Calculated properties

| Compound | Case | Theory | Remark | Result |
|---|---|---|---|---|
| C at an interstitial site near the interface between (11-20)-oriented 4H-SiC and its SiO2 overlayer | depth 0.7 Å in 4H-SiC (interface 2), coordination 1C+3Si for q = +2, 1C+3Si for q = -2 | TASK | one site in one model; includes a wider rearrangement of the stack; the defect moves or rebonds away from this site; not converged with the cell's size; its depth differs with its charge; the same calculation in HSE06 missed its lab check | effective correlation energy U (charge +1) 1.25 eV; effective correlation energy U (charge 0) 1.16 eV |
| interstitial hydrogen close to the interface of o-Hf0.5Zr0.5O2(100) with amorphous SiO2 | within amorphous SiO2, 1.8 Å off interface 1, attached to 1 O in charge state q = +1, to 1 Si in charge state q = -1 | HSE06 hybrid DFT | one site in one model; the H stays a proton, with its electrons on the stack's own atoms; this method missed its lab check | effective correlation energy U (charge 0) -2.71 eV |
| near-interface N vacancy in Al2O3/Al0.25Ga0.75N(0001) | Al0.25Ga0.75N side of interface 1, 1.5 Å in, Ga face (0001) against Al2O3, bonded to 1 Al + 3 Ga | TASK | one site in one model; the defect moves or rebonds away from this site; a lower state of another sort isn't counted; not converged with the cell's size; the same calculation in HSE06 missed its lab check | effective correlation energy U (charge +2) -0.03 eV |
| V_N near the interface of coherently strained Al0.5Ga0.5N on GaN(0001) | in Al0.5Ga0.5N, 1.5 Å from interface 2 (GaN (000-1), N face, against Al0.5Ga0.5N), 2 Al + 2 Ga first neighbours | HSE06 hybrid DFT | one site in one model; this method missed its lab check | effective correlation energy U (charge +2) -0.10 eV; effective correlation energy U (charge +1) 2.81 eV; effective correlation energy U (charge 0) 0.24 eV |
| interstitial H near the interface of Al2O3 on 4H-SiC(0001) | 2.4 Å into the amorphous Al2O3 from interface 2, the C face, (000-1), of 4H-SiC against Al2O3, bonded to 1 O at charge +1, bonded to 2 Al at charge -1 | HISS | one site in one model; the H stays a proton, with its electrons on the stack's own atoms; its depth differs with its charge; the same calculation in HSE06 missed its lab check | effective correlation energy U (charge 0) -4.34 eV |
| self-trapped holes (a peroxide at charge +2) in amorphous Ga-Zn oxide (Ga:Zn = 1:1) | in a few-Å radius around an O site at the VB edge, original nearest neighbors Ga 1.85 Å, Zn 1.92 Å, Zn 2.04 Å | HSE06 hybrid DFT | a learned potential made the glass; not checked against measurements, and a related check on crystals missed; a single hole may be bound too weakly; one site in one model; a lower form of another sort isn't counted | effective correlation energy U -1.43 eV |
| Hf on Si's site near the interface of monoclinic HfO2(001) on amorphous SiO2 | z = 1.6 Å into a-SiO2 (z = 0 at interface 2), bonding neighbors: 4 O | HISS | one site in one model; includes a wider rearrangement of the stack; not converged with the cell's size; the same calculation in HSE06 missed its lab check | effective correlation energy U (charge -1) 0.27 eV |
| Zn_Al defect near the interface between amorphous Al2O3 and the amorphous InGaZn4O7 beneath it | z = 0.9 Å into a-Al2O3 (z = 0 at interface 2), bonding neighbors: 5 O | HSE06 hybrid DFT | one site in one model; involves a charge at which the stack's own anions bond to each other; not converged with the cell's size; this method missed its lab check | effective correlation energy U (charge 0) 0.20 eV |
| V_Si near the Si2N2O/Si(001) interface | 9.0 Å deep on the Si side of interface 2, 4 Si bonds at the site | TASK | one site in one model; a nearby site is lower; a lower state of another sort isn't counted; a broken-symmetry spin state; the same calculation in HSE06 missed its lab check | effective correlation energy U (charge +1) 0.18 eV |
| interstitial fluorine near the Si(001)/SiO2 interface (model 2) | d = 1.3 Å into Si from interface 1, 2-fold Si coordination for q = +1, 1-fold for q = -1 | r2SCAN meta-GGA | one site in one model; includes a wider rearrangement of the stack; its rebonding leaves an atom further out short of a bond; the defect moves or rebonds away from this site; its depth differs with its charge; the same calculation in HSE06 missed its lab check | effective correlation energy U (charge 0) -0.22 eV |
| O_i near the a-HfO2/1L-WSe2 interface | 0.2 Å into the monolayer WSe2 from interface 1, bonded to 1 Hf + 1 Se at charge 0, bonded to 3 Hf at charge -2 | HISS | one site in one model; the defect moves or rebonds away from this site; not converged with the cell's size; its depth differs with its charge; the same calculation in HSE06 missed its lab check | effective correlation energy U (charge -1) -2.60 eV |
| an O vacancy near the interface of Al2O3 on In-terminated InAs(001) | 3.2 Å into the amorphous Al2O3 from interface 2, the lower cation-terminated (001) face of InAs against Al2O3, at a site bonded to 3 Al | TASK | one site in one model; includes a wider rearrangement of the stack; a nearby site is lower; a lower state of another sort isn't counted; a lower structure may be missing; the same calculation in HSE06 missed its lab check | effective correlation energy U (charge +1) -3.01 eV |
| In interstitial near the amorphous HfO2/amorphous InGaZn4O7 interface | 6.0 Å into the amorphous HfO2 from interface 1, bonded to 6 O at charge +3, bonded to 1 Hf + 3 O at charge +1 | HSE06 hybrid DFT | one site in one model; not converged with the cell's size; this method missed its lab check | effective correlation energy U (charge +2) -0.65 eV |
| O interstitial in amorphous In-Ga-Zn-O (In:Ga:Zn = 1:1:2) | at a site where it rests at charge 0 as a peroxide ion, with O bonded to In at 2.17 Å, Zn at 2.25 Å, In at 2.31 Å, and O bonded to Zn at 1.95 Å, In at 2.12 Å | r2SCAN meta-GGA | a learned potential made the glass; not checked against measurements, and a related check on crystals missed; a single hole may be bound too weakly; one site in one model | effective correlation energy U 0.33 eV |